Task: estimate the DFT-r2SCAN result for Pt (Im3̄m, No. 229).
Answer: plasma energy 9.75 eV, RMS Fermi velocity 8.04 ×10⁵ m/s and electrical resistivity times electron MFP 4.40 ×10⁻¹⁶ Ω m²
In the lab, Pt (Fm-3m) shows a plasma energy of 6.6 eV (300 K, infrared Drude fit).

Q: What does DFT-r2SCAN give for Hf₂V₂C₃ (C2/m, No. 12)?
A: The color coordinate L* is 74, the CIE a* is 3, the b* (CIELAB color) is 7 and the C*_ab is 7.

Q: What does DFT-r2SCAN give for Sr₂In₇Ga (P4̄m2, No. 115)?
A: The D(E_F) is 0.22 per eV per atom.

Task: estimate the DFT-r2SCAN result for Ga4SnO8 (C2/m).
Answer: electron effective mass along b 0.27 m0, m_e* (8° from [001]) 0.28 m0 and effective electron mass at 8° to the a* axis 0.31 m0